Calculated properties

Calculations on a vacuum-separated ZrO₂ (100) slab containing 5 cation layers and constructed from the monoclinic structure (space group P21/c) (no adsorbates) with HSE06 on r²SCAN+rVV10 geometries (remark: not checked against measurements; the k-mesh can miss a band edge) yield an ionisation energy on the higher-vacuum-level side of 8.20 eV, an ionisation energy I measured to the lower of the slab's two vacuum levels of 7.91 eV, an E_EA on the high-vacuum-level side of the film of 3.17 eV, an electron affinity relative to the lower of the film's two vacuum levels of 2.87 eV and a calculated E_g (counting any surface states) of 5.03 eV.
With one-shot HSE06 on r²SCAN+rVV10 orbitals and geometries, we obtain for an unsupported 5-cation-layer (111) slab cleaved from ferroelectric o-Hf₀.₅Zr₀.₅O₂ (Pca21) (P along c, Hf and Zr ordered on alternate planes, F substituted for 1 O per 45 Å² on each face, 2 F per O removed) (remark: this method missed its lab check; the k-mesh can miss a band edge) a depth of the bulk valence band maximum below the vacuum level of the positive polar face of 8.18 eV and a bulk-based ionization potential (IP) of the negative polar face of 9.67 eV.
Calculations on a freestanding (111)-oriented film of R3-phase HfO₂ (3 cation layers thick) (5.1 × 5.1 × 5.1 Å cell setting, bare surfaces identified by the as-cleaved polarization direction) with r²SCAN+rVV10 (remark: not checked against measurements; the film left that phase as it relaxed, and what it became depends on the search; the k-mesh can miss a band edge) yield an ionization potential of the positively poled surface of 7.22 eV, an ionisation energy I of the surface with negative bound charge of 7.22 eV, an E_ea (positively polarised face) of 2.40 eV, an electron affinity of the negative polar surface of 2.40 eV and a calculated E_g (counting any surface states) of 4.82 eV.